r²SCAN+rVV10 predicts that a single In adatom on monolayer MoS$_{2}$ (remark: may depend on the cell and k-mesh) has a nearest-neighbour distance to S at the preferred adsorption site of 2.86 Å, a vertical adatom height in the most favourable adsorption site, referenced to the clean surface's outermost atom of 2.18 Å, a Bader charge q in the most favorable site of 0.72 e and an adatom local spin magnetic moment, magnitude, by Hirshfeld analysis at the energetically most favorable site of 0.02 μB. r²SCAN+rVV10 gives a single Mo adatom on monolayer 1T-HfS2 a nearest S neighbor distance in the transition-state geometry of the most favorable hop of 2.32 Å, a vertical distance above the clean surface's outermost atom at the saddle of the minimum-barrier hop of 0.39 Å, a Bader charge at the saddle point of the lowest-barrier hop of 0.65 e and a size of the adatom's Hirshfeld spin moment at the activated state of the easiest hop of 1.58 μB. r²SCAN+rVV10 predicts that a single Mo adatom on monolayer WS2 (remark: functionals disagree on its spin) has a nearest-neighbour distance to S at the preferred adsorption site of 2.65 Å, a vertical adatom height in the most favourable adsorption site, referenced to the clean surface's outermost atom of 1.93 Å, a Bader charge q in the most favorable site of 0.49 e and an adatom local spin magnetic moment, magnitude, by Hirshfeld analysis at the energetically most favorable site of 4.81 μB.